Q: What does r²SCAN give for Sc₈Ge₃AsTe₄ [R-3m, #166]?
A: The Sc 3d PDOS at E_F (states/eV/Sc atom) is 0.33, the Ge 4s PDOS at E_F (states/eV/Ge atom) is 0.001, the Ge 4p PDOS at E_F (states/eV/Ge atom) is 0.066, the As 4s PDOS at E_F (states/eV/As atom) is 0.001, the As 4p PDOS at E_F (states/eV/As atom) is 0.032 and the Te 5s PDOS at E_F (states/eV/Te atom) is 0.001.

Task: estimate the r²SCAN result for ZrCrAl6 [P4/mmm].
Answer: Zr 4d PDOS at E_F (states/eV/Zr atom) 0.70, Cr 3d PDOS at E_F (states/eV/Cr atom) 0.77 and Al 3p PDOS at E_F (states/eV/Al atom) 0.15

Q: What does r²SCAN give for Ni₉ZnSi₂ [P4/mmm, #123]?
A: The Ni 3d PDOS at E_F (states/eV/Ni atom) is 0.69, the Zn 3d PDOS at E_F (states/eV/Zn atom) is 0.015 and the Si 3p PDOS at E_F (states/eV/Si atom) is 0.14.

Q: What does r²SCAN give for Am₂Pd₂Zn [Immm, #71]?
A: The Am 6d PDOS at E_F (states/eV/Am atom) is 0.56, the Am 5f PDOS at E_F (states/eV/Am atom) is 0.51, the Pd 4d PDOS at E_F (states/eV/Pd atom) is 0.17 and the Zn 3d PDOS at E_F (states/eV/Zn atom) is 0.007.

Q: What does r²SCAN give for Ba₅Au₃ [C2/m, #12]?
A: The Ba 5d PDOS at E_F (states/eV/Ba atom) is 1.11 and the Au 5d PDOS at E_F (states/eV/Au atom) is 0.037.

Q: What does r²SCAN give for ZrRhIrIn [I-4m2, #119]?
A: The Zr 4d PDOS at E_F (states/eV/Zr atom) is 0.28, the Rh 4d PDOS at E_F (states/eV/Rh atom) is 0.24, the Ir 5d PDOS at E_F (states/eV/Ir atom) is 0.19, the In 5s PDOS at E_F (states/eV/In atom) is 0.019 and the In 5p PDOS at E_F (states/eV/In atom) is 0.17.

Q: What does r²SCAN give for NiIr₃Si₂ [P-4m2, #115]?
A: The Ni 3d PDOS at E_F (states/eV/Ni atom) is 0.43, the Ir 5d PDOS at E_F (states/eV/Ir atom) is 0.66 and the Si 3p PDOS at E_F (states/eV/Si atom) is 0.17.

Task: estimate the r²SCAN result for CaScPd₂ [P4/mmm, #123].
Answer: Ca 3d PDOS at E_F (states/eV/Ca atom) 0.40, Sc 3d PDOS at E_F (states/eV/Sc atom) 0.75 and Pd 4d PDOS at E_F (states/eV/Pd atom) 0.13